r2SCAN+rVV10 predicts that a rearranged form of amorphous SiO2 with free OH, after adsorbing 1.4 HF per nm² (1.45 nm² cell) (remark: a rebuilt layer, which a real surface needn't reach; one patch of a glass that a learned potential made) has a mean Bader charge (added H bonded to 1 O) of 0.62 e and a mean H-O bond length (added H bonded to 1 O) of 0.964 Å.
r2SCAN+rVV10 predicts that 4H-SiC(000-1) terminated by one H per top-layer C atom, after adsorption of 12.2 O nm⁻² (surface area of 0.98 nm² per cell) (remark: a rebuilt layer, which a real surface needn't reach; on the hexagonally stacked one of this polytype's two terraces) has a mean Bader charge (added O bonded to 2 Si, with at least one of those over 0.6 Å above it) of -1.70 e and a mean O-Si bond length (added O bonded to 2 Si, with at least one of those over 0.6 Å above it) of 1.624 Å.
r2SCAN+rVV10 predicts that H-terminated Ge(100)-(2×1), one H per dimer atom, after substituting Br for 1.6 H per nm² (surface area of 1.28 nm² per cell) has a mean Bader charge (added Br bonded to 1 Ge) of -0.48 e and a mean Br-Ge bond length (added Br bonded to 1 Ge) of 2.345 Å.
r2SCAN+rVV10 gives GaN(0001) with three F for every four top Ga atoms, after adsorption of 1.9 HF per nm² (surface area of 1.05 nm² per cell) (remark: a rebuilt layer, which a real surface needn't reach; the polar slab has an unscreened field) a mean Bader charge (added H bonded to 1 N) of 0.45 e and a mean H-N bond length (added H bonded to 1 N) of 1.019 Å.
r2SCAN+rVV10 gives diamond(111), with one H on each top C atom, after replacing 4.6 H per nm² by F (surface area of 0.88 nm² per cell) a mean Bader charge (added F bonded to 1 C) of -0.67 e and a mean F-C bond length (added F bonded to 1 C) of 1.416 Å.
r2SCAN+rVV10 predicts that initially bare Rh(100), after adsorbing 0.9 S per nm² (1.15 nm² cell) (remark: its electronic state is in doubt) has a mean Bader charge (added S bonded to 4 Rh) of -0.37 e and a mean S-Rh bond length (added S bonded to 4 Rh) of 2.322 Å.